DFT results

* ordered PbS0.5Se0.5 in R-3m, no. 166: r2SCAN unit-cell parameter a 4.296 angstrom, c-axis lattice parameter 21.04 angstrom, ρ 7.782 g/cm^3, average distance from each atom to its closest neighbor 3.019 angstrom
* Hf3WO8 in Immm, no. 71, lattice fixed to that of Ir3WO8: PBEsol+SOC density of states within about 0.4 eV of the Fermi energy 0.417 states/eV per atom